low-density a-InGaZnO4 (ρ = 4.75 g/cm³), O atom (bonded to 2 In and 1 Ga; 2.97 Å from the defect) at an O vacancy holding one H (charge +1; as H on metal; the missing O was bonded to 2 In and 1 Ga; nearest metals Ga at 1.9 Å, In at 2.1 Å, In at 2.5 Å, Ga at 3.3 Å and In at 3.7 Å) by LAK on r2SCAN geometries (remark: such values missed their lab check; a learned potential made the glass) => ¹⁷O quadrupolar coupling constant C_Q 4.34 MHz